Simulation summary

PBEsol on HSE06 geometries run on wurtzite AlN [P63mc], Ga on Al's site next to a vacancy of Al, charge -1, spin 1, about C1 symmetry, nucleus: Al with 4 N at 1.87 to 1.89 Å, 1.87 Å from the atom with the most spin finished: ²⁷Al CQ = 3.04 MHz, integrated spin magnetization in the atom's Voronoi volume = 0.001 electrons
PBEsol on HSE06 geometries run on α-Al2O3, complex of a Hf dopant on an Al site and a Ca dopant on an Al site, charge +2, spin 1, about C1 symmetry, nucleus: Al with 6 O at 1.79 to 2.16 Å, 5.86 Å from the atom with the most spin finished: ²⁷Al CQ = -7.09 MHz, integrated spin magnetization in the atom's Voronoi volume = -0.002 electrons
PBEsol on HSE06 geometries run on α-quartz GeO2 [P3121], Al on Ge's site next to Si on Ge's site, charge 0, spin 1/2, about C1 symmetry, nucleus: Al with 4 O at 1.70 to 1.87 Å, part of the defect, 1.87 Å from the atom with the most spin (remark: HSE06, which gave the structure, may spread the hole too far) finished: ²⁷Al CQ = 13.4 MHz, integrated spin magnetization in the atom's Voronoi volume = -0.010 electrons
r2SCAN on HSE06 geometries run on HfZrO4 [Pc], Al on Zr's site next to La on Hf's site, polar orthorhombic phase, Hf and Zr in alternate (001) planes, charge -1, spin 1/2, about C1 symmetry, nucleus: Al with 5 O at 1.84 to 1.99 Å, part of the defect, 1.88 Å from the atom with the most spin (remark: this charge is never the stable one) finished: ²⁷Al CQ = 3.62 MHz, integrated spin magnetization in the atom's Voronoi volume = -0.005 electrons
PBEsol on HSE06 geometries run on 4H-SiC, complex of a Sc dopant on a Si site and an Al dopant on a Si site, 4H polytype, charge -1, spin 1/2, on the hexagonal site of Si and the quasi-cubic site of Si, about Cs symmetry, nucleus: Al with 4 C at 1.95 to 1.99 Å, part of the defect, 1.99 Å from the atom with the most spin finished: ²⁷Al CQ = 5.15 MHz, integrated spin magnetization in the atom's Voronoi volume = 0.011 electrons
r2SCAN on HSE06 geometries run on HfSiO4 [I41/amd, #141], complex of a B dopant on a Si site and an Al dopant on a Si site, charge -1, spin 1/2, about Cs symmetry, nucleus: Al with 4 O at 1.72 to 1.73 Å, part of the defect, 3.2 Å from the atom with the most spin finished: ²⁷Al CQ = -8.93 MHz, integrated spin magnetization in the atom's Voronoi volume = -0.001 electrons
PBEsol on HSE06 geometries run on β-Si3N4, complex of a Ti dopant on a Si site and an Al dopant on a Si site, charge 0, spin 1/2, about C1 symmetry, nucleus: Al with 4 N at 1.81 to 1.90 Å, part of the defect, 1.9 Å from the atom with the most spin finished: ²⁷Al CQ = 6.03 MHz, integrated spin magnetization in the atom's Voronoi volume = -0.001 electrons
r2SCAN on HSE06 geometries run on monoclinic HfO2, complex of an Al dopant on a Hf site and an Al dopant on a Hf site, charge -1, spin 1/2, about C1 symmetry, nucleus: Al with 4 O at 1.84 to 1.88 Å, part of the defect, 2.62 Å from the atom with the most spin (remark: this charge is never the stable one) finished: ²⁷Al CQ = 9.65 MHz, integrated spin magnetization in the atom's Voronoi volume = -0.006 electrons
PBEsol on HSE06 geometries run on tetragonal SrTiO3 [I4/mcm], Al on Ti's site next to interstitial H, charge +1, spin 1/2, about C1 symmetry, nucleus: Al with 6 O at 1.85 to 2.06 Å and 1 H at 2.06 Å, part of the defect, 1.89 Å from the atom with the most spin (remark: some of the distortion may be the host's own) finished: ²⁷Al CQ = 4.72 MHz, integrated spin magnetization in the atom's Voronoi volume = -0.007 electrons
HSE06 run on Si2N2O [Cmc21], Al on Si's site next to B on Si's site, charge -1, spin 1/2, about C1 symmetry, nucleus: Al with 1 O at 1.71 Å and 3 N at 1.80 to 1.90 Å, part of the defect, 1.9 Å from the atom with the most spin (remark: the sign means little, as η is near 1) finished: ²⁷Al CQ = 5.58 MHz, quadrupole asymmetry parameter = 0.92